clean W(110) surface, Mo atom (in Cl2Mo; bonded to 2 Cl, and to 4 W of the surface) of reacted MoCl5 (split into Cl2Mo (on W) and 3 × Cl (on W)), adsorbate coverage of 0.88 per nm²; r2SCAN on r2SCAN+rVV10 geometries (remark: other products may be lower); net Bader charge of the molybdenum atom in the ground state: 0.48 e; Bader charge of Mo with the core hole (hole charge included): 0.12 e; number of electrons gained by the adsorbate on core-hole formation from Bader analysis, which overestimates the charge transfer: 1.28
(-111)-oriented monoclinic HfO2 after surface hydroxylation (2.3 × 10¹⁴ terminal and 2.3 × 10¹⁴ bridging OH groups/cm²), Mo atom (in HMoO3; bonded to 3 O, and to 2 O of the surface) of the adsorbed product of the step O-MoO2Cl* + H2O → O-MoO2(OH)* + HCl (earlier: MoO2Cl2 binds at O-H and loses Cl as HCl), adsorbate coverage of 0.76 per nm²; r2SCAN on r2SCAN+rVV10 geometries (remark: the product may have lower forms; less sure, as electrons probably drifted into a level that the hole pulls down); Bader charge of Mo with the core hole (hole charge included): 2.44 e; number of electrons gained by the adsorbate on core-hole formation from Bader analysis, which overestimates the charge transfer: 0.63
half-monolayer (2×1) phase of O in triply coordinated sites on Mo(110), surface Mo atom (bonded to 2 O and 10 Mo, and to C of the adsorbate; 1.0 Å below the adsorbate-free surface's top heavy atom) beside reacted AlEt3 (split into C4H10Al (on O) and C2H5 (on Mo)), adsorbate coverage of 0.89 per nm²; r2SCAN on r2SCAN+rVV10 geometries (remark: other products may be lower); net Bader charge of the molybdenum atom in the ground state: 0.70 e; Bader charge of Mo with the core hole (hole charge included): 0.24 e
bare NiAl(110), Mo atom (bonded to 5 Cl, and to Ni of the surface) of intact adsorbed MoCl5, coverage 1.08 per nm²; r2SCAN on r2SCAN+rVV10 geometries (remark: may be in another magnetic state); net Bader charge of the molybdenum atom in the ground state: 1.50 e; Bader charge of Mo with the core hole (hole charge included): 1.23 e; site-resolved Mo spin moment in the electronic ground state: -1.02 μ_B; local spin magnetic moment on Mo in the core-hole state: -2.04 μ_B; number of electrons gained by the adsorbate on core-hole formation from Bader analysis, which overestimates the charge transfer: 1.08
one Mo atom on free-standing monolayer 1H-MoS2 with a vacancy of one Mo and three of its S neighbours (cut from the upper face), adatom arriving from the upper side, at its relaxed position; r2SCAN+rVV10; QTAIM charge of Mo: 0.99 e; Hirshfeld spin moment of Mo: 0.00 μ_B; spin moment of the whole cell (N↑ − N↓): 0 μ_B; nearest-neighbor Mo–S distance: 2.35 angstrom; nearest-neighbour Mo-Mo distance: 2.62 angstrom
TiB2 (titanium diboride) (space group P6/mmm), interstitial Mo diffusion; r2SCAN; Bader charge on Mo in the most stable configuration: 0.86 e; magnetic moment of Mo in the lowest-energy state: 0.0 μ_B; defect relaxation volume in the ground state: 20.8 Å^3; shortest Mo-B distance in the lowest-energy state: 2.32 angstrom; shortest Mo-Ti distance in the lowest-energy state: 2.45 angstrom
single interstitial Mo atom in a-In2O3, charge q = +6, average of all cells; r2SCAN (remark: a learned potential made the glass); Bader charge of Mo at the start of migration: 2.81 e; total magnetic moment in the initial state of migration: 0 μ_B; Mo nearest-neighbor distance before migration: 1.77 angstrom; lattice strain energy of the amorphous network before the migration jump: 11.17 eV
bare Ru(0001), Mo atom (bonded to 4 N, and to 3 Ru of the surface) of intact adsorbed Mo(NMe2)4, coverage 0.99 per nm²; r2SCAN on r2SCAN+rVV10 geometries; net Bader charge of the molybdenum atom in the ground state: 1.62 e; Bader charge of Mo with the core hole (hole charge included): 1.16 e; number of electrons gained by the adsorbate on core-hole formation from Bader analysis, which overestimates the charge transfer: 1.22
clean Cu(111) surface, Mo atom (in Cl3MoO; bonded to O and 3 Cl, and to 3 Cu of the surface) of reacted MoOCl4 (split into Cl3MoO (on Cu) and Cl (on Cu)), adsorbate coverage of 1.14 per nm²; r2SCAN on r2SCAN+rVV10 geometries (remark: other products may be lower); net Bader charge of the molybdenum atom in the ground state: 1.73 e; Bader charge of Mo with the core hole (hole charge included): 1.33 e; number of electrons gained by the adsorbate on core-hole formation from Bader analysis, which overestimates the charge transfer: 1.14
bare Si(100), with buckled dimers (p(2×2)), Mo atom (in ClMoO2; bonded to 2 O and Cl, and to Si of the surface) of the adsorbed product of the step MoO2Cl2 → MoO2Cl* + Cl*, coverage 0.85 per nm²; r2SCAN on r2SCAN+rVV10 geometries (remark: the product may have lower forms; less sure, as electrons probably drifted into a level that the hole pulls down); Bader charge of Mo with the core hole (hole charge included): 1.38 e; local spin magnetic moment on Mo in the core-hole state: -0.05 μ_B; number of electrons gained by the adsorbate on core-hole formation from Bader analysis, which overestimates the charge transfer: 1.01
an extra Mo atom in amorphous Ru46W28N26, relaxed from the largest voids, mean over sites; r2SCAN (remark: a learned potential made the glass); QB(Mo), relaxed site: 1.24 e; Bader atomic volume of Mo in the relaxed resting position: 12.5 Å^3; magnetic moment of Mo at rest: 0.0 μ_B; nearest-neighbour distance from Mo at its equilibrium position: 2.03 angstrom
(101) surface of α-cristobalite SiO2 with a single-silanol density of 4.9 nm⁻², Mo atom (in Cl3HMoO; bonded to O and 3 Cl, and to O of the surface) of the adsorbed product of the step O-MoCl4* + H2O → O-MoCl3(OH)* + HCl (earlier: MoCl5 binds at O-H and loses Cl as HCl), adsorbate coverage of 0.61 per nm²; r2SCAN on r2SCAN+rVV10 geometries (remark: the product may have lower forms); net Bader charge of the molybdenum atom in the ground state: 2.30 e; Bader charge of Mo with the core hole (hole charge included): 2.02 e; site-resolved Mo spin moment in the electronic ground state: 0.83 μ_B; local spin magnetic moment on Mo in the core-hole state: 0.74 μ_B; number of electrons gained by the adsorbate on core-hole formation from Bader analysis, which overestimates the charge transfer: 0.40